Computed values

compound & case & method & remark & result \\
\hline
(0001) surface of β-Si$_{3}$N$_{4}$ terminated by OH (6.0 nm⁻²) and NH (6.0 nm⁻²) & etch step (*N)2(*NH)SiF + HF(g) → (*N)(*NH)SiF2 + *NH (HF breaking the Si-N back bond (to *N)), simulation cell of 1.50 nm² & r2SCAN+rVV10 & the surface is metastable, as it has a lower form; charges from the smooth valence density & total Bader charge of the gas-derived atoms in the adsorbed product state -0.41 e \\
low-cristobalite SiO$_{2}$(101) carrying 4.9 single silanol (≡Si–OH) sites per nm² & etch step (*O)3GeF + HF(g) → (*O)2GeF2 + *OH (HF breaking the Ge-O back bond; Ge in place of the reacting Si atom), simulation cell of 1.63 nm² & r2SCAN+rVV10 & charges from the smooth valence density & sum of the Bader charges of the atoms from the gas phase at the TS -0.06 e; total Bader charge of the gas-derived atoms in the adsorbed product state -0.02 e \\